| Compound | Space group | System | Theory | Result |
|---|---|---|---|---|
| AgCuNiF6 | P-31c, No. 163 | - | r²SCAN+U | elastic constant (C11) 123 GPa; elastic constant (C12) 76.6 GPa; elastic constant (C13) 54.3 GPa; elastic constant (C33) 67.4 GPa; elastic constant (C44) 18.8 GPa; elastic constant (C15) 4.6 GPa |
| MgZnMn2O6 | R3 | - | HSE06 | calculated band gap 3.57 eV |
| CsPb2O4 | R3m, No. 160 | - | r2SCAN | hole mass (in the ab plane) 14 m_e; hole mass (along c) 6.7 m_e |
| YCu11Ga | C2/m, No. 12 | - | r2SCAN | elastic constant (C46) -2.7 GPa |
| Ag3AuSeS | I213, No. 199 | - | r2SCAN | volume 20.2 Å³ per atom |
| K2AcNpTe4 | P2/m, No. 10 | - | r²SCAN+rVV10 shifted to the HSE06 gap | refractive index at 589 nm (perpendicular to the ab plane) 2.45; refractive index at 589 nm (along b) 2.73; refractive index at 589 nm (along a) 2.83 |
| ZrPtGa5 | P4/mmm, No. 123 | - | r2SCAN | field gradient Vzz (Zr) -3.19 ×10²¹ V/m²; field gradient's asymmetry (Zr) 0.00; quadrupole coupling size (Zr) 13.6 MHz; highest NQR line (Zr) 4.08 MHz |
| Li2Cd5O5 | C2/m, No. 12 | - | r2SCAN | reflectance (450 nm) 21 %; reflectance (550 nm) 22 %; reflectance (633 nm) 19 %; reflectance (650 nm) 19 % |
| BiIn2GaS6 | P21/m, No. 11 | - | r²SCAN+rVV10 | electrons per atom (filled shells, Bi 6s) 1.9; band centre from the valence band top (filled shells, Bi 6s) -9.70 eV; electrons per atom (filled shells, Bi 6p) 2.2; electrons per atom (filled shells, In 5s) 0.9; band centre from the valence band top (filled shells, In 5s) -5.81 eV; electrons per atom (filled shells, In 5p) 1.6 |
| La2IrSn2 | C2/m, No. 12 | Mössbauer hyperfine parameters of 119Sn | r2SCAN | mean isomer shift against CaSnO3 or SnO2 1.86 mm/s |
| La2NiAu3 | Pmm2, No. 25 | - | r2SCAN | plasma frequency 4.20 eV; rms Fermi velocity 4.75 ×10⁵ m/s; resistivity times mean free path 14.1 ×10⁻¹⁶ Ω m²; lowest plasma frequency 3.87 eV; highest plasma frequency 4.43 eV; resistivity times mean free path along best axis 12.0 ×10⁻¹⁶ Ω m² |
| NaEuAsS4 | Ama2 | - | HSE06 | calculated least direct gap 1.38 eV |
| CaIr3P2 | C2/m, No. 12 | - | r2SCAN | electrons per atom (filled shells, Ir 5d) 8.0; band centre from the Fermi level (filled shells, Ir 5d) -3.33 eV; electrons per atom (filled shells, P 3p) 3.6; band centre from the Fermi level (filled shells, P 3p) -5.48 eV |
| La3Ag3Au | Imm2 | - | r2SCAN | states at the Fermi level per eV per atom of its element (La 5d) 1.26; states at the Fermi level per eV per atom of its element (La 4f) 0.12; states at the Fermi level per eV per atom of its element (Ag 4d) 0.040; states at the Fermi level per eV per atom of its element (Au 5d) 0.055 |
| SnTe2 | R-3m | - | r²SCAN+rVV10 | wavelength (dip in reflectance) 450 nm; reflectance (dip in reflectance) 31 % |
| CsScGeS3 | P21/m, No. 11 | - | r²SCAN+rVV10 shifted to the HSE06 gap | refractive index at long wavelengths 2.54; electronic permittivity 6.43; refractive index at 589 nm 2.91; birefringence at long wavelengths 0.421; birefringence at 589 nm 0.862; onset of direct absorption at 1 per μm 1.87 eV |
| NiBr2F8 | P-1, No. 2 | - | r²SCAN+rVV10 | hole mass (at 12° from c) 44 m_e |
| KC2N3 | P21/c | - | r2SCAN | mean electron mass 19.00 electron masses |
| Tb5NiPb3 | P63/mcm, No. 193 | - | r2SCAN | colour CIELAB (L*) 73; colour CIELAB (a*) 2; colour CIELAB (b*) -6; colour CIELAB (C*) 6 |
| CoRhP | Pnma | - | r2SCAN | resistivity times mean free path along worst axis 21.4 ×10⁻¹⁶ Ω m²; spin polarisation of current 33 % |
| K2YPuO6 | Fm-3m | - | r2SCAN | mean electron mass 13.00 electron masses |
| C8H6AgN3O2 | P21/c, No. 14 | - | r²SCAN+rVV10 shifted to the HSE06 gap | refractive index at long wavelengths 1.83; electronic permittivity 3.35; refractive index at 589 nm 1.88; birefringence at long wavelengths 0.233; birefringence at 589 nm 0.260; Abbe number 23 |
| PaIrSn | F-43m | - | r²SCAN + spin-orbit coupling | valence spin splitting 380 meV; conduction spin splitting 0.00 meV |
| FeC4PH12Br4 | F-43m | - | r²SCAN+rVV10 | volume 14.9 Å³ per atom |